Calculated properties

## HfCaRb₂Se₄ (No. 12)
PET-MAD-S 1.6 (machine-learned potential) results
energy of formation: -1.75 eV/atom

## PtSnS₄ (No. 10)
optB86b-vdW results
remark: doubtful: it includes the strain energy of another functional's geometry
energy of formation: -0.55 eV/atom

## AlMg (No. 227), (001) facet, 6.4 Å thin film
PBEsol results
remark: doubtful
density of states within about 0.2 eV of the Fermi level: 0.547 states/eV per atom

## Ga₃In₂As₅ (No. 5), (100) facet, 9.2 Å thin film
PBEsol results
electron affinity: 4.00 eV

## Au2Cu3 (C2/m)
PBEsol results
energy of formation: -0.02 eV/atom

## CdMgZn2O4 (Amm2)
r²SCAN results
remark: doubtful: it includes the strain energy of another functional's geometry
energy of mixing from CdZn3O4 and CdMg3O4 in the Amm2 structure: -2.753 meV/atom

## CrOBr (No. 59), two-dimensional (2D) nanosheet, N = 2 layers
rev-vdW-DF2 results
largest spin moment on one atom: 2.839 μB

## Pt₂MoW (No. 25), Cr_{Mo}, on 1 of 8 sublattice sites
r²SCAN results
density of states within about 0.4 eV of the Fermi level: 0.604 states/eV per atom